First-principles data

- low-density amorphous InGaZnO₄ (5.53 g/cm³), Zn atom (with a share of the trapped electrons; neighbours O at 1.97, 1.98 and 2.10 Å; nearest metal Ga at 2.34 Å; 3.58 Å from the defect) at interstitial H (charge -1; as a hydroxyl; nearest metals In at 2.5 Å, Ga at 2.6 Å, In at 2.8 Å, In at 2.8 Å and Zn at 2.9 Å): HSE06 ΔSCF on r²SCAN geometries (remark: not checked against measurements; a learned potential made the glass; it may ionize in a larger cell; metals trap two of the electrons, and in HSE06 such forms are almost never as stable as charge +1; without the cell's charged background, about 0.2 eV higher per unit of positive charge) ΔEB(Zn 2p) with respect to the pristine-film Zn average -0.36 eV